We ran MACE-MPA-0 (machine-learned potential) on Ti2Fe2Co2AlGa (No. 115) (same cell size and shape as Ti2Fe2Ir2AlGa) and found that its G_Hill is 73.73 GPa, its Young's modulus (Voigt–Reuss–Hill average) is 178.2 GPa, its C11 is 215.2 GPa, its C12 is 22.95 GPa, its C13 is 68.63 GPa and its C33 is 165.7 GPa.